Crystal	System	Theory	Remark	Ground-state intrinsic atomic orbital (IAO) charge on the silicon atom [e]
nitrided SiO2/Si(001)	Si atom (bonded to 1 O at 1.63 Å, 1 F at 1.64 Å and 2 Si at 2.33 to 2.34 Å; bonded to the added F; 1.3 Å into the Si from the interface) at a regular Si-Si bond with added 2 F (charge 0; 1.3 Å into the Si from the interface) in a stack	HSE06	one small model of the interface	1.09